Computed values

* wurtzite AlN with Sr on 25% of the cation sites and Sn on 25% of the cation sites, stress-free, one quasi-random Al24Sr12Sn12N48 cell: r²SCAN+rVV10 effective coordination number of Al 3.8, mean interatomic distance from Al to its bonded neighbors 1.914 Å, effective coordination number of Sr 4.2, mean interatomic distance from Sr to its bonded neighbors 2.454 Å, effective coordination number of Sn 3.9, mean interatomic distance from Sn to its bonded neighbors 2.075 Å
* OH-terminated α-cristobalite SiO2(101) with 4.9 OH nm⁻² as single silanols, reaction O-SiH2(NEt2)* + H2O → O-SiH(NEt2)(OH)* + H2 (co-reactant's ligand exchange; following O-H* + SiH2(NEt2)2 → O-SiH2(NEt2)* + HNEt2; the grafted Si is bonded to one O of the surface), computational cell spanning 1.63 nm^2: RPBE//r²SCAN+rVV10 (remark: not checked against measurements) E_ads before reaction (negative = bound) -0.33 eV, reaction energy from separated reactants to separated products -0.76 eV, E(separated products) − E(separated reactants) at the best site found -0.97 eV, energy change on going from infinitely separated reactants to surface-bound products, before any desorb 0.07 eV
* amorphous In-Zn mixed oxide with a molar In-to-Zn ratio of 5:1, O atom (neighbours In at 2.11 Å (which has 5 O), In at 2.23 Å (5 O), In at 2.30 Å (6 O), In at 2.31 Å (6 O); 2.41 Å from the defect) at interstitial H (charge -1; as H on metal; nearest metals In at 1.9 Å, In at 2.0 Å, In at 2.8 Å, Zn at 3.0 Å and In at 3.2 Å): r²SCAN ΔSCF (remark: not checked against measurements; a learned potential made the glass; usually not the lowest form at this charge; includes a lasting rearrangement of the glass; without the cell's charged background, about 0.2 eV higher per unit of positive charge) O 1s core-level binding energy shift relative to the O average in the defect-free film -0.26 eV
* CH3CH2NH2 adsorbed on Co/Si-terminated CoSi2(110): detailed balance with unit sticking on RPBE//rev-vdW-DF2 (remark: the same calculation in rev-vdW-DF2 missed its lab check on binding energies) base-10 logarithm of the desorption rate constant in s⁻¹ at 200 °C 12.1, base-10 logarithm of the desorption rate constant in s⁻¹ at 300 °C 12.9, base-10 logarithm of the desorption rate constant in s⁻¹ at 400 °C 13.5
* free-standing ZrO2 slab (parent phase: polar orthorhombic Pca21, orientation: (001), cation layers: 6), P along [001], 1×2 supercell, 2 each of OH⁻ on the (+) polar surface and H⁺ on the (−) polar surface, Zr-site doping with 2 In plus 1 O vacancy per 53 Å² supercell, In in cation layer 1 counted from the (+) surface: r²SCAN+rVV10 (remark: not checked against measurements; includes a lasting rearrangement of the host) mean change on doping in the bond vectors of cation layer 1, counted from the polarization's positive face 0.73 Å, mean change on doping in the bond vectors of cation layer 2, counted from the polarization's positive face 0.18 Å, mean change on doping in the bond vectors of cation layer 3, counted from the polarization's positive face 0.07 Å, mean change on doping in the bond vectors of cation layer 4, counted from the polarization's positive face 0.03 Å, mean change on doping in the bond vectors of cation layer 5, counted from the polarization's positive face 0.01 Å, mean change on doping in the bond vectors of cation layer 6, counted from the polarization's positive face 0.01 Å
* amorphous In-Zn mixed oxide with a molar In-to-Zn ratio of 2:1, In atom (neighbours O at 2.01, 2.12, 2.34, 2.46 and 2.57 Å; H at 1.73 Å; nearest metal Zn at 3.09 Å; 1.73 Å from the defect) at interstitial H (charge -1; as H on metal; nearest metals In at 1.7 Å, Zn at 1.8 Å, In at 2.1 Å, In at 3.3 Å and In at 3.4 Å): HSE06 on r²SCAN geometries (remark: such values missed their lab check, which had only other elements; a learned potential made the glass; usually not the lowest form at this charge) ¹¹⁵In nuclear quadrupole coupling constant (C_Q) -418 MHz, η (EFG) 0.84
* HfZrO4 [Pc], Y on Zr's site next to interstitial H, net spin 1 μB at charge -1 and 0 μB at charge -2, in a metastable form at charge -2: HISS (remark: one charge is never the lowest (negative U); such values missed their lab check) optical ionization energy (vertical) for electron detrapping from charge -2 5.36 eV
* SiH3Cl* dissociation to SiH3* + Cl* over Si-precovered, Si-terminated Mo3Si(110) (8.9 adatoms/nm²), periodic surface cell of 1.35 square nanometres: RPBE//rev-vdW-DF2 (remark: not checked against measurements) ΔE_rxn (species adsorbed separately) -0.88 eV
* sinoite (disilicon dinitride oxide), vanadium substituting for Si, charge -1, spin 1, about C1 symmetry, nucleus: Si with 1 O at 1.64 Å and 3 N at 1.67 to 1.74 Å, 3.0 Å from the atom with the most spin, mean of 2 alike: DFT-HSE06 (remark: the isotropic part lacks core polarization) isotropic hyperfine constant a(²⁹Si) -12.0 MHz, anisotropic ²⁹Si hyperfine constant b (A∥ = a + 2b) -0.78 MHz
* one Ne atom on free-standing monolayer 1H-MoS2 with a vacancy of one Mo and all its six S neighbours: RPBE-D3(0) on r²SCAN+rVV10 geometries (remark: r2SCAN+rVV10 missed its lab check on the few such cases measured) adsorption energy at the physisorption minimum (negative for binding) -0.058 eV
* gas-phase reaction WCl5 + Si(OSiH3)3 → WCl4 + SiCl(OSiH3)3, second reactant: a molecular model of an E′ centre, which is a threefold Si with an unpaired electron; surface modeled: silica: PBE0-D3(BJ)//ωB97X-D3(BJ) (remark: not checked against measurements; strong spin-orbit coupling is left out) ΔH_r(T = 298 K) -232.9 kJ mol⁻¹
* orthorhombic iridium monosilicide [Pnma], interstitial He diffusion, kick-out of Si by He, highest saddle for diffusion along [010], He coordinated by 4 Si and 6 Ir, host Si atoms displaced from their lattice sites: DFT-r2SCAN Bader charge on He -0.11 e, V_Bader(He) 4.3 Å^3
* ferroelectric LiTaO3 [R3c], Nb on Li's site: r²SCAN with HSE06 band edges (remark: less sure for a partly filled d or f shell; a charge may not be stable; the host's gap is unsure) (0/-) CTL above the VBM 4.71 eV, (0/-) CTL below the CBM 0.73 eV, (-/2-) CTL above the VBM 4.71 eV, (-/2-) CTL below the CBM 0.72 eV
* alpha-aluminium oxide [R-3c], H–Ca complex (H_{i}–Ca_{Al}), charge +2, spin 1, about C1 symmetry, nucleus: O with 3 Al at 1.87 to 1.97 Å, 1 O at 2.14 Å and 1 Ca at 2.16 Å, 5.79 Å from the atom with the most spin: DD-PBE0 on HSE06 geometries ¹⁷O Fermi contact term -36.1 MHz, axial component of the ¹⁷O hyperfine tensor, (A∥ − A_iso)/2 -38.7 MHz, ¹⁷O quadrupole coupling constant -7.51 MHz, ∫(ρ↑ − ρ↓) dV over the atom's Voronoi cell 0.464 electrons
* monolayer SnSSe on monolayer SnS2, S-Sn-Se from the bottom, in AbC AbC stacking, stacking notation starts at the bottom, capitals mark anions, common in-plane lattice imposed on the layers: HSE06-D3(BJ) on r²SCAN+rVV10 geometries (remark: not checked against measurements) change in electrostatic potential from the bottom vacuum to the top vacuum 318.8 mV
* ZrO2(-111) (monoclinic, hydroxylated, bridging OH at 4.5 nm⁻²), O atom (bonded to C and Hf, and to Zr of the surface) of intact adsorbed Hf(MeCp)2Me(OMe), adsorption density 0.75 nm⁻²: PBEsol ΔSCF on r²SCAN+rVV10 geometries (remark: not checked against measurements) core-level O 1s binding-energy shift (relative to O bonded to C and Hf in gaseous Hf(MeCp)2Me(OMe)) -0.71 eV
* diffusion of the pair of substitutional Mg and a vacancy on Si sites along the (112)[1-10] symmetric tilt grain boundary in C11b WSi2: DFT-PBEsol (remark: not checked against measurements) defect segregation energy, E_seg, from the WSi2 bulk to the boundary (negative for attraction) -2.21 eV
* layered hexagonal AlN alloyed with Ga and Lu (4.17% and 4.17% of the cation sublattice, respectively), flat layers imposed, relaxed lattice parameters and positions (zero stress), one Al44Ga2Lu2N48 SQS, no configurational averaging: DFT (LDA) (remark: not checked against measurements) a-axis lattice parameter 3.303 Å, lattice parameter c 4.156 Å
* IrCl3 + SiH2Cl2 → IrH(SiHCl2)Cl3 (gas phase, oxidative addition): transition-state theory with Eckart tunneling on r²SCAN-D4//ωB97X-D3(BJ) (remark: the same calculation in ωB97M-V missed its lab check on rates; overstated, as the saddle lies below the reactants; may be far slower at low pressure; another path may be far faster; strong spin-orbit coupling is left out) log10 of the high-pressure-limit rate constant (cm³ molecule⁻¹ s⁻¹) at 100 °C -11.5, log10 of the high-pressure-limit rate constant (cm³ molecule⁻¹ s⁻¹) at 200 °C -12.3, log10 of the high-pressure-limit rate constant (cm³ molecule⁻¹ s⁻¹) at 300 °C -12.8, log10 of the high-pressure-limit rate constant (cm³ molecule⁻¹ s⁻¹) at 400 °C -13.1
* Pb adatom on bare TiN(111), Ti-terminated: r²SCAN+rVV10 (remark: this method missed its lab check on barriers; the program warned about an electronic state; the slab's magnetism may be an artefact) hopping diffusion barrier E_hop along the lowest-barrier direction 0.067 eV
* wurtzite zinc monoxide, P substituting for O, -1 charge state, C_3v configuration: HSE06 at r²SCAN's lattice mean P–Zn distance (defect P to 4 Zn neighbours) 2.215 Å
* amorphous In-Ga mixed oxide with a molar In-to-Ga ratio of 1:5, O atom (bonded to 1 In and 2 Ga; 3.23 Å from the defect) at an O vacancy (charge 0; the missing O was bonded to 2 In and 2 Ga; nearest metals Ga at 1.0 Å, Ga at 2.2 Å, In at 2.2 Å, In at 2.8 Å and Ga at 3.2 Å): DFT-r2SCAN (remark: not checked against measurements; a learned potential made the glass; with the core hole its sign may differ) O 1s binding energy shift in the initial-state approximation, relative to the O mean in the pristine film -0.38 eV, initial-state O 1s core-level binding energy shift relative to the same atom in the defect-free structure -0.28 eV
* adsorbate-free Al(111), reaction OMe* + H* → MeOH (ligand's removal by adsorbed hydrogen; following MeOH → OMe* + H*), 1.10 nm² simulation cell: RPBE//r²SCAN+rVV10 (remark: not checked against measurements) reaction energy to the separated products 0.18 eV, surface reaction energy excluding product desorption 0.14 eV, energy cost of desorbing the gaseous product from the surface 0.04 eV
* amorphous-phase Ga2O3, Ga atom (with a share of the trapped electrons; neighbours O at 1.87, 1.88 and 1.91 Å; nearest metal Ga at 2.50 Å; 1.5 Å from the defect) at an O vacancy (charge 0; the missing O was bonded to 3 Ga; nearest metals Ga at 1.5 Å, Ga at 1.6 Å, Ga at 2.1 Å, Ga at 3.2 Å and Ga at 3.4 Å): DFT-r2SCAN (remark: such values missed their lab check; a learned potential made the glass) C_Q (e²qQ/h) of ⁷¹Ga -19.1 MHz, η (EFG) 0.54
* trigonal divanadium nitride [P-31m], B bound to the V vacancy, B neighboring 1 N, incl. V vacancy formation, μ_B from B2H6 with H2 as product, μ_V from pure V: RPBE on rescaled r²SCAN geometries (remark: not checked against measurements) heat of solution without zero-point correction 2.98 eV, energy of solution corrected for zero-point vibrations using r2SCAN frequencies 2.66 eV
* wurtzite GaN [P63mc], B on Ga's site next to Zn on Ga's site, in its lowest form at each charge: DFT-r2SCAN (remark: not checked against measurements) Ω_rel at q = 0 -5.4 Å^3, formation energy sensitivity to equibiaxial tensile strain in the (001) plane for the defect with charge 0, ∂E_form/∂ε 57 meV/%, minimum ∂E_form/∂ε over orientations, uniaxial tension along [100] with lateral relaxation, charge state 0 0 meV/%, strain derivative of the defect formation energy for uniaxial stress along [100] (tensile strain positive), charge state 0, maximum over defect orientations 52 meV/%
* (Sr, Ge)-codoped w-AlN with Sr on 4.17% and Ge on 4.17% of cation sites, 0 GPa, one Al44Sr2Ge2N48 quasirandom supercell, spatially uniform +P to −P switching through P6_3/mmc: DFT-r2SCAN (remark: not checked against measurements) ferroelectric switching barrier 292.2 meV per formula unit, energy of the polarization-reversed state with respect to the starting state, for a fixed dopant arrangement 5.1 meV per formula unit, spontaneous polarisation along c, taken as half the switched charge 132.0 μC/cm2
* O vacancy near the o-HfO2(100)/a-SiO2 interface, 5.0 Å into the amorphous SiO2 from interface 1, total charge +1, reaction: Si-H-Si → Si-Si + H on a nearby anion: DFT-HSE06 (remark: one path at one site in one model; the end differs between HSE06 and r2SCAN; not checked against measurements) reverse barrier 0.55 eV, reaction energy (negative = exothermic) 0.92 eV
* amorphous InGaZnO4 surface carrying 6.9 × 10¹⁴ OH/cm², band of the W-O stretch of O bonded to Ga and W (mixed with the Ga-O stretch of O bonded to Ga and W; one mode per cell) at the reacting site before the step O-WF5* + H2O → O-WF4(OH)* + HF (earlier: WF6 binds at O-H and loses F as HF), slab model with a cell area of 1.2 nm²: DFT-PBEsol (remark: such values missed their lab check in r2SCAN+rVV10; one small patch, and a learned potential made the glass) harmonic wavenumber 851 cm⁻¹
* Fe on Ga's site with added H near the interface of SiO2 on the polar faces of GaN, Ga-face GaN(0001)/SiO2, interface no. 1, 3.2 Å on the GaN side: DFT-r2SCAN (remark: one site in one model; shallow levels aren't counted; its depth differs with its charge) q(E_F = E_VBM), GaN 1 e, lowest-energy charge state with the Fermi level at the GaN CBM 0.00 e
* cubic indium monophosphide [F-43m], Re substituting for In, ground-state configuration in each charge state: DFT-r2SCAN (+/0) CTL above the VBM 0.37 eV, linear pressure coefficient of ε(+1/0) − E_VBM -19 meV/GPa, pressure coefficient of E_C − ε(+1/0) 104 meV/GPa
* cubic magnesium monoxide [Fm-3m], vanadium substituting for Mg, spin magnetic moments of 2 and 3 μB in charge states +1 and 0, respectively: HISS (remark: such values missed their lab check) vertical photoluminescence energy for electron capture at charge +1 2.25 eV, optical ionization energy (vertical) for electron detrapping from charge 0 5.00 eV, vertical optical emission energy, defect to valence band, charge 0 before capture 2.81 eV, vertical photoionization energy for hole emission from charge state +1 5.56 eV